Simulation summary

With r2SCAN on r2SCAN+rVV10 geometries, we obtain for a surface Ir atom (bonded to 9 Ir, and to Cl of the adsorbate; 1.2 Å below the adsorbate-free surface's top heavy atom; one of 3 alike) beside reacted SiCl4 (split into Cl3Si (on Ir and O) and Cl (on Ir)) on Ir(111) with one fcc-bound O atom per four top-layer Ir atoms (2×2 periodicity) (at a coverage of 0.98/nm²) (remark: other products may be lower) an Ir Bader charge (ground state) of 0.08 e, an Ir Bader charge (core-hole state, incl. hole charge) of -0.08 e and a highest minus lowest initial-state Ir 4f7/2 core-level shift (CLS) among like atoms of 0.18 eV.